| Compound | Symmetry | System | Functional | Remark | Bader charge of the Mn atom in charge state -2 [e] |
|---|---|---|---|---|---|
| GeAsSe | Pnna | interstitial Mn | r2SCAN+rVV10 | this charge state isn't settled | 0.95 |